Computed values

At the MS1 level, MoNi in Pmma shows an E_f of 0.01 eV atom⁻¹.